Calculated properties

* monoclinic KYb(CO3)2 (space group C2/c, monoclinic): r²SCAN closest C–O contact distance 1.26 Å, closest Yb–O contact distance 2.25 Å, closest K–O contact distance 2.75 Å
* tetragonal lutetium nickel borocarbide (LuNi2B2C) (space group I4/mmm, tetragonal): r²SCAN closest B–C contact distance 1.49 Å, closest Ni–B contact distance 2.07 Å, closest Lu–C contact distance 2.43 Å